Simulation summary

compound  symmetry  case  theory  volume [A^3/atom]
Mg3PAs  Pmm2, orthorhombic  biaxially strained by +3% in the (001) plane  PBE+D3  23.9